{"formula": "Ge₅Si₇", "sg": "R3", "case": "neutral missing Si atom (v_Si) (next to 1 Ge and 3 Si), 24-atom cell, Si-rich", "xc": "PET-OMat-S (machine-learned potential)", "E_form [eV]": 3.3}
{"formula": "Nb3N5", "sg": "Cmcm", "case": "(001) surface, 5.2 Å film", "xc": "DFT-LDA", "calculated VBM–CBM gap [eV]": 0.4}